First-principles data

AuCuSn2 (P-3m1) by PET-OMat-S (machine-learned potential) => single-crystal elastic constant C44 31.89 GPa
Co2SnZn (P4/mmm) by MACE-MPA-0 (machine-learned potential) => single-crystal elastic constant C44 79.36 GPa